Calculated properties

formula	symmetry	case	theory	remark	electron effective mass [m_e]
Zn4TeSSe2	P222_1	(2,2) superlattice	r2SCAN meta-GGA	-	0.14
3R-copper aluminum oxide	-	-	r2SCAN meta-GGA	-	0.72
Ba2ZrTiO6	P4mm	(2,2) superlattice	MS-PBEl	-	0.74
Zn4SSeTe2	I-4	-	r2SCAN meta-GGA	-	0.13
Ge2InGaBi2Se2	P3m1	(1,1) superlattice	r²SCAN+D3(BJ)	doubtful	0.56
BaSrO4	P-1	(2,2) superlattice	r2SCAN meta-GGA	-	0.92
K2CAs2	C2/m	-	DFT (PBEsol)	doubtful	1.21
Cs2LuScTe4	R-3m	2 + 2 superlattice	DFT (PBEsol)	-	0.64
Sr3Ca3SeTeS4	C2	(2,2) superlattice	r2SCAN meta-GGA	doubtful	0.41
CdZn5Se3S3	R3	1 + 1 superlattice	TASK	-	0.21
LaYZn2As2O2	P2_1/m	(2,2) superlattice	r2SCAN meta-GGA	-	0.25
NiPtO4	P-3m1	(2,2) superlattice	r2SCAN meta-GGA	-	1.29